[GGA-PBEsol] (001) NaMgAs surface (space group P4/nmm, tetragonal), t_film = 7.2 Å: IP = 3.05 eV
[LDA] (0001) 4H-Ge surface (space group P6_3/mmc, hexagonal), H-terminated 6.7 Å slab: IP = 4.61 eV
[AM05] In2GaAlN4 (space group Cm), (010) surface, 6.7 Å film: IP = 5.34 eV
[r²SCAN] (110) CdHgSe2 surface (space group Pmn2_1, orthorhombic), t_film = 11.4 Å: IP = 5.71 eV
[GGA-PBEsol] BN, nanosheet: IP = 5.90 eV
[HSE] Cu2Te4BrCl, nanosheet: IP = 5.99 eV
[GGA-PBE] SiO2, slab cut parallel to the (001) plane, ≈8 Å thick, Si → Ge substitution at the outermost Si sites: IP = 6.26 eV
[r²SCAN+rVV10] (110) rock-salt MgO surface, t_film = 4.5 Å: IP = 4.64 eV; vs lab value: MgO (Fm-3m): ionisation energy = 6.7 eV (MIES)
[GGA-PBE] (100) SnSi2 surface (space group C2/m, monoclinic), H-terminated 6.2 Å slab: IP = 4.83 eV
[GGA-PBEsol] HfTiO4 (space group I41md), (110) surface, 9.4 Å film: IP = 7.60 eV
[HSE06@PBE] (110) cubic GaN surface, t_film = 6.4 Å: IP = 6.68 eV; vs lab value: GaN (P63mc): ionisation energy = 7.5 eV (p-type; sum of electron affinity and band gap)
[GGA-PBEsol] Ga2PSb, (11-20) film, about 8 Å thick: IP = 4.90 eV
[HSE06@PBE] (001) PbF2 surface (space group P4_12_12, tetragonal), t_film = 8.0 Å: IP = 7.48 eV
[SCAN] RbNaLi2O2 (space group Pmn21), (100) surface, 3.4 Å film: IP = 2.95 eV
[GGA-PBE] SnSiC2 (space group P63mc), (10-10) surface, 11.6 Å film: IP = 4.96 eV
[r²SCAN] (100) GeSiO4 surface (space group P-42_1m, tetragonal), t_film = 6.5 Å: IP = 8.93 eV
[LDA] Sb2SeTe2 (space group R3m, rhombohedral), nanosheet, 3-layer (remark: doubtful): IP = 5.44 eV
[GGA-PBE] (110) chalcopyrite CuAlS2 surface (space group I-42d, tetragonal), t_film = 7.5 Å: IP = 5.53 eV
[GGA-PBE] Ta2AsP (space group Imm2), (010) surface, 3.4 Å film: IP = 4.81 eV
[GGA-PBE] (0001) alpha-quartz GeO2 surface (space group P3_221, trigonal), t_film = 9.6 Å: IP = 8.25 eV
[LDA] (010) MgZn2S3 surface (space group Cc, monoclinic), t_film = 5.7 Å: IP = 6.00 eV
[HSE] (11-20) GaAlAsSb surface (space group P3m1, trigonal), t_film = 4.2 Å: IP = 5.85 eV
[GGA-PBE] (001) B1 ScN surface, t_film = 11.3 Å: IP = 3.56 eV
[GGA-PBEsol] (10-10) wurtzite MgS surface, t_film = 10.5 Å: IP = 6.44 eV